{"compound": "AlTaRh2", "space_group": "P4/mmm, No. 123", "method": "DFT (r2SCAN)", "elastic stiffness C11 [GPa]": 416, "elastic stiffness C12 [GPa]": 128, "elastic stiffness C13 [GPa]": 169, "elastic stiffness C33 [GPa]": 370, "elastic stiffness C44 [GPa]": 134, "elastic stiffness C66 [GPa]": 86.8}
{"compound": "spinel magnesium indium oxide", "space_group": "Fd-3m, No. 227", "method": "DFT (r2SCAN)", "zz component of the Mg electric-field-gradient tensor in its principal axis system [×10²¹ V/m²]": 0.00, "zz component of the In electric-field-gradient tensor in its principal axis system [×10²¹ V/m²]": -1.55, "quadrupole asymmetry parameter for indium": 0.00, "unsigned quadrupole coupling constant (QCC) of In [MHz]": 28.9, "position of the highest-frequency peak in the indium NQR spectrum [MHz]": 4.81, "zz component of the O electric-field-gradient tensor in its principal axis system [×10²¹ V/m²]": 0.56}
{"compound": "TlCsTe2", "space_group": "I4/mcm, No. 140", "method": "r2SCAN+rVV10 shifted to the HSE06 gap", "calculated absorption onset relative to the band gap [eV]": 0.93, "direct absorption onset at α = 10 μm⁻¹ [eV]": 2.06, "α_dir(589 nm) [per μm]": 15, "photovoltaic efficiency limit of a 0.5 μm film from direct optical transitions [%]": 10.8}
{"compound": "PbLiRbCl4", "space_group": "P2_1/m, No. 11", "method": "r2SCAN+rVV10", "hole mass along the b-axis [m0]": 1.9, "hole mass m_h at 9 degrees from [101] [m0]": 2.5, "hole mass m_h at 8 degrees from [10−1] [m0]": 8.1}
{"compound": "Ba3Pd4Al4", "space_group": "Immm", "method": "DFT (r2SCAN)", "formation energy per atom [eV atom⁻¹]": -0.6}
{"compound": "FeSrP", "space_group": "P4/nmm, No. 129", "method": "r2SCAN+rVV10", "ρλ product along the least favorable axis [×10⁻¹⁶ Ω m²]": 41.2}
{"compound": "SnAt2", "space_group": "P6_3mc, No. 186", "method": "r2SCAN+rVV10", "formation energy per atom [eV atom⁻¹]": -0.4}
{"compound": "SnSmTlBr6", "space_group": "P312, No. 149", "method": "r2SCAN+rVV10", "remark": "4f levels left out", "energy above the convex hull [meV atom⁻¹]": 59, "calculated density [g/cm³]": 4.75, "formation energy with SOC [eV atom⁻¹]": -1.389}
{"compound": "SnIn4Mg7", "space_group": "P-3m1, No. 164", "method": "DFT (r2SCAN)", "imaginary part of the interband dielectric function at 0.5 eV": 124, "imaginary part of the interband dielectric function at 0.75 eV": 35, "imaginary part of the interband dielectric function at 1 eV": 33, "imaginary part of the interband dielectric function at 1.25 eV": 50, "imaginary part of the interband dielectric function at 1.5 eV": 39, "imaginary part of the interband dielectric function at 2 eV": 17}
{"compound": "MgAg4Al2", "space_group": "R-3m", "method": "DFT (r2SCAN)", "unsigned quadrupole coupling constant (QCC) of Al [MHz]": 4.15, "position of the highest-frequency peak in the aluminum NQR spectrum [MHz]": 1.25}
{"compound": "Sn3Pt4ScSr2", "space_group": "P-4m2, No. 115", "method": "DFT (r2SCAN)", "imaginary part of the interband dielectric function at 3 eV": 11, "imaginary part of the interband dielectric function at 5 eV": 5.9}
{"compound": "Al3OsGd3Ge2", "space_group": "P-62m, No. 189", "method": "DFT (r2SCAN)", "CIELAB lightness L*": 74, "colour parameter a*": 2, "CIE b*": -4, "C* (CIELAB color)": 4}
{"compound": "Zn5Ba", "space_group": "Pnma, No. 62", "method": "DFT (r2SCAN)", "5p orbital population per Ba atom (occupied states)": 6.0, "mean energy of the filled barium 5p states measured from the Fermi level [eV]": -13.79, "3d orbital population per Zn atom (occupied states)": 10, "mean energy of the filled zinc 3d states measured from the Fermi level [eV]": -7.45}
{"compound": "PuScK2Te4", "space_group": "P2/m, No. 10", "method": "r2SCAN+rVV10", "electron effective mass along b [m0]": 4.3, "electron mass parallel to the a-axis [m0]": 9.9}
{"compound": "UAsTe", "space_group": "P4/nmm, No. 129", "method": "r2SCAN+rVV10", "formation energy per atom [eV atom⁻¹]": -1.0}
{"compound": "MnZn4S5", "space_group": "Cm, No. 8", "method": "DFT (r2SCAN)", "effective mass of electrons [m0]": 0.28}